Computed values

formula & case & functional & remark & result \\
\hline
amorphous SiO$_{2}$ with 4.1 OH per 100 Å² of surface & methoxo(methyl)bis(methylcyclopentadienyl)hafnium adsorbed on a full inhibitor layer of bis(dimethylamino)dimethylsilane (bound by SiMe2(NMe2)2 + H* → SiC4H12N* + C2H7N; 2.1 per nm²), 1.45 nm² cell & transition-state theory on optB88-vdW//r²SCAN+rVV10 & not checked against measurements; one patch of a glass that a learned potential made; the slab has a lower form; with estimated vibrations & Arrhenius activation energy of molecular desorption (250 °C) 1.17 eV; log10 of the rate constant of molecular desorption in s⁻¹ (150 °C) 4.8; log10 of the rate constant of molecular desorption in s⁻¹ (250 °C) 7.5; log10 of the rate constant of molecular desorption in s⁻¹ (350 °C) 9.3 \\
bare Ru(0001) & tricarbonyl(trimethylenemethane)ruthenium adsorbed on a full inhibitor layer of pentanenitrile (bound by BuCN → C5H8N* + ½ H2; 2.5 per nm²), 1.57 nm² cell & transition-state theory on optB88-vdW//r²SCAN+rVV10 & not checked against measurements; with estimated vibrations & Arrhenius activation energy of molecular desorption (250 °C) 0.74 eV; log10 of the rate constant of molecular desorption in s⁻¹ (150 °C) 8.8; log10 of the rate constant of molecular desorption in s⁻¹ (250 °C) 10.5; log10 of the rate constant of molecular desorption in s⁻¹ (350 °C) 11.6 \\
non-crystalline Si$_{3}$N$_{4}$ with 4.3 surface NH$_{2}$ and 4.3 surface NH per square nanometer & H2 adsorbed on a full inhibitor layer of benzotriazole (bound by benzotriazole + NH2* → C6H4N3* + NH3; 3.4 per nm²), 1.16 nm² cell & transition-state theory on HSE06-D3(BJ)//r²SCAN+rVV10 & r2SCAN+rVV10 missed its lab check on layers' densities and losses; one patch of a glass that a learned potential made; the slab has a lower form & Arrhenius activation energy of molecular desorption (250 °C) 0.05 eV; log10 of the rate constant of molecular desorption in s⁻¹ (150 °C) 12.3; log10 of the rate constant of molecular desorption in s⁻¹ (250 °C) 12.4; log10 of the rate constant of molecular desorption in s⁻¹ (350 °C) 12.5; log10 of the rate constant of molecular desorption in s⁻¹ (450 °C) 12.5 \\